Compound & Symmetry & Case & Theory & Remark & Result & experiment \\
\hline
ZrS$_{2}$ & - & ultrathin sheet, bilayer, one layer rotated by 180°, S directly above S & DFT-PBE & - & calculated band gap 0.83 eV & - \\
ZrSnHf$_{2}$O$_{8}$ & Cmmm & m/n superlattice, m = 2, n = 2 & SevenNet-l3i5 (machine-learned potential) & - & formation energy -2.99 eV per atom & - \\
TiVGe$_{2}$Si$_{2}$ & P2 & m/n superlattice, m = 2, n = 2 & DFT-PBE & - & volume 14.5 Å³ per atom & - \\
Th$_{2}$N$_{2}$BrCl & P2$_{1}$/m & m/n superlattice, m = 2, n = 2 & DFT-r2SCAN & - & mean distance from Br to its 18 nearest neighbours 3.599 Å; mean distance from Cl to its 18 nearest neighbours 3.562 Å & - \\
InSb-I & - & - & AM05 & doubtful & Vickers hardness (empirical estimate) 3.173 GPa; longitudinal speed of sound in a polycrystal 3.543 km/s; transverse speed of sound in a polycrystal 1.947 km/s; elastic Debye temperature 196.7 K & microindentation hardness = 225 kgf/mm², longitudinal speed of sound = 3.66 km/s (298 K), transverse speed of sound = 1.91 km/s (293 K), Debye temperature = 203 K \\
ZnCdHg$_{2}$S$_{4}$ & P3m1 & m/n superlattice, m = 1, n = 1 & GLLB-SC & - & hole mass (harmonic mean over directions) 0.291 m_e & - \\
Zr$_{2}$CN & C2/m & - & DFT-r2SCAN & - & density 6.885 g/cm³; mean distance to the nearest neighbour 2.308 Å; lattice constant a 10.91 Å; lattice constant b 3.289 Å; lattice constant c 5.694 Å; β of the conventional cell 100.0 ° & - \\
Al$_{2}$AsP & R3m & m/n superlattice, m = 1, n = 1 & DFT-PBEsol & - & volume 21.7 Å³ per atom & - \\